Calculated properties

DFT-r2SCAN gives tetragonal Pd$_7$SnAs$_2$ [#139] a nearest neighbours (Pd–As) of 2.50 Å, a nearest neighbours (Pd–Pd) of 2.85 Å and a nearest neighbours (Pd–Sn) of 2.85 Å.

r2SCAN+rVV10 predicts that rhombohedral SrPbIn$_2$I$_6$ [#146] has a nearest neighbours (Pb–I) of 3.20 Å, a nearest neighbours (Sr–I) of 3.24 Å and a nearest neighbours (In–I) of 3.46 Å.

DFT-r2SCAN gives monoclinic AuAs$_4$ [#14] a nearest neighbours (As–As) of 2.46 Å and a nearest neighbours (Au–As) of 2.61 Å.

r2SCAN+U gives monoclinic Sr$_2$UPuO$_6$ [#14] a nearest neighbours (U–O) of 2.16 Å, a nearest neighbours (Pu–O) of 2.32 Å and a nearest neighbours (Sr–O) of 2.50 Å.

DFT-r2SCAN gives Y2Rh12Ge7 [P-6] a nearest neighbours (Rh–Ge) of 2.36 Å and a nearest neighbours (Y–Ge) of 3.10 Å.

DFT-r2SCAN predicts that trigonal Ag$_2$TiF$_8$ [#164] has a nearest neighbours (Ti–F) of 1.87 Å and a nearest neighbours (Ag–F) of 2.07 Å.

DFT-r2SCAN predicts that monoclinic Sr$_2$AgPtO$_6$ [#14] has a nearest neighbours (Pt–O) of 1.96 Å, a nearest neighbours (Ag–O) of 2.18 Å and a nearest neighbours (Sr–O) of 2.46 Å.

DFT-r2SCAN gives monoclinic BaZnSbF$_7$ [#14] a nearest neighbours (Zn–F) of 1.92 Å, a nearest neighbours (Sb–F) of 2.01 Å and a nearest neighbours (Ba–F) of 2.65 Å.

DFT-r2SCAN gives Sc3NiIr2Al3 [P-62m] a nearest neighbours (Ni–Al) of 2.48 Å, a nearest neighbours (Ir–Al) of 2.63 Å and a nearest neighbours (Sc–Ni) of 2.76 Å.

DFT-r2SCAN predicts that Ni3Sn2 [Pnma] has a nearest neighbours (Ni–Sn) of 2.48 Å and a nearest neighbours (Ni–Ni) of 2.54 Å.

DFT-r2SCAN gives monoclinic Sc$_5$PSe$_5$ [#12] a nearest neighbours (Sc–P) of 2.61 Å and a nearest neighbours (Sc–Se) of 2.65 Å.

r2SCAN+rVV10 predicts that CaInBi2 [P4/mmm] has a nearest neighbours (Bi–Bi) of 3.14 Å and a nearest neighbours (Ca–In) of 3.30 Å.

r2SCAN+rVV10 gives Y₂TeSeS [C2/m] a nearest neighbours (Y–S) of 2.73 Å, a nearest neighbours (Y–Se) of 2.74 Å and a nearest neighbours (Y–Te) of 3.11 Å.

DFT-r2SCAN gives tetragonal Mg$_3$PdAg$_2$ [#123] a nearest neighbours (Mg–Pd) of 2.74 Å and a nearest neighbours (Mg–Ag) of 2.86 Å.

DFT-r2SCAN gives tetragonal V$_3$Mo$_2$Ru [#123] a nearest neighbours (V–Mo) of 2.62 Å and a nearest neighbours (V–Ru) of 2.62 Å.

r2SCAN+rVV10 predicts that monoclinic K$_3$GdCl$_6$ [#14] has a nearest neighbours (Gd–Cl) of 2.66 Å and a nearest neighbours (K–Cl) of 3.02 Å.

DFT-r2SCAN predicts that tetragonal NbCuAuZn [#99] has a nearest neighbours (Cu–Zn) of 2.51 Å, a nearest neighbours (Nb–Cu) of 2.73 Å and a nearest neighbours (Au–Zn) of 2.78 Å.

DFT-r2SCAN gives orthorhombic Cs$_2$Pu$_2$F$_7$ [#65] a nearest neighbours (Pu–F) of 2.42 Å and a nearest neighbours (Cs–F) of 2.87 Å.

r2SCAN+rVV10 predicts that Ca11SnSb9 [Iba2] has a nearest neighbours (Sb–Sb) of 2.84 Å, a nearest neighbours (Sn–Sb) of 2.91 Å and a nearest neighbours (Ca–Sb) of 3.03 Å.

r2SCAN+rVV10 gives FrCeS2 [P63/mmc] a nearest neighbours (Ce–S) of 2.88 Å and a nearest neighbours (Fr–S) of 3.57 Å.

DFT-r2SCAN predicts that rhombohedral Ca$_3$Ni$_2$Al$_7$ [#166] has a nearest neighbours (Ni–Al) of 2.43 Å, a nearest neighbours (Al–Al) of 2.74 Å, a nearest neighbours (Ca–Ni) of 3.19 Å and a nearest neighbours (Ca–Al) of 3.24 Å.

r2SCAN+rVV10 gives K2GaAlTe4 [I-4] a nearest neighbours (Al–Te) of 2.61 Å, a nearest neighbours (Ga–Te) of 2.62 Å and a nearest neighbours (K–Te) of 3.45 Å.

DFT-r2SCAN predicts that orthorhombic Ho$_2$Al$_3$Ge$_4$ [#64] has a nearest neighbours (Al–Ge) of 2.50 Å and a nearest neighbours (Ho–Ge) of 3.03 Å.

r2SCAN+rVV10 gives monoclinic Ca$_5$MnSe$_6$ [#12] a nearest neighbours (Mn–Se) of 2.81 Å and a nearest neighbours (Ca–Se) of 2.91 Å.

DFT-r2SCAN predicts that rhombohedral CaAg$_2$Au$_4$Sn [#166] has a nearest neighbours (Au–Sn) of 2.80 Å, a nearest neighbours (Ag–Au) of 2.87 Å and a nearest neighbours (Ca–Au) of 2.99 Å.

DFT-r2SCAN gives NaTl2 [I4/mmm] a nearest neighbours (Tl–Tl) of 3.32 Å and a nearest neighbours (Na–Tl) of 3.34 Å.

DFT-r2SCAN gives trigonal RbMg(SO$_4$)$_2$ [#147] a nearest neighbours (S–O) of 1.47 Å, a nearest neighbours (Mg–O) of 2.04 Å and a nearest neighbours (Rb–O) of 3.05 Å.

DFT-r2SCAN predicts that trigonal Gd$_3$AsS$_2$ [#164] has a nearest neighbours (Gd–S) of 2.82 Å and a nearest neighbours (Gd–As) of 2.87 Å.

r2SCAN+rVV10 predicts that RbLi₂Br₂Cl [Cmcm] has a nearest neighbours (Li–Cl) of 2.37 Å, a nearest neighbours (Li–Br) of 2.43 Å and a nearest neighbours (Rb–Br) of 3.58 Å.

DFT-r2SCAN predicts that tetragonal RaBe$_2$N$_2$ [#140] has a nearest neighbours (Be–N) of 1.65 Å and a nearest neighbours (Ra–N) of 3.06 Å.

DFT-r2SCAN predicts that orthorhombic ScCu$_6$In$_6$ [#71] has a nearest neighbours (Cu–Cu) of 2.64 Å, a nearest neighbours (Cu–In) of 2.70 Å and a nearest neighbours (Sc–In) of 3.02 Å.

DFT-r2SCAN predicts that tetragonal Sr$_2$MgNi$_4$Ge$_3$ [#115] has a nearest neighbours (Ni–Ge) of 2.40 Å, a nearest neighbours (Mg–Ni) of 2.52 Å and a nearest neighbours (Sr–Ni) of 3.20 Å.